Calculated properties

Task: estimate the r2SCAN+rVV10 result for TiPtTe4 in P2/m (at 4 GPa).
Answer: computed band gap 0.00 eV